DFT results

| crystal | space group | system | method | remark | result |
|---|---|---|---|---|---|
| GaAl5SbAs5 | P3m1 | - | GFN1-xTB (tight binding) | without LO-TO splitting | ω<sub>max</sub>(Γ) 404 1/cm |
| silver aluminum selenide (AgAlSe<sub>2</sub>) | No. 115 | -0.75% (001) biaxial strain | PET-OMAD-S (machine-learned potential) | - | direction-averaged lattice contribution to the thermal conductivity at 300 K 1.633 W/m-K; κ<sub>lat</sub> ⊥ c at 300 K 1.900 W/m-K; c-axis lattice thermal conductivity at 300 K 1.099 W/m-K; average lattice thermal conductivity of the isotopically pure crystal at 300 K 1.641 W/m-K |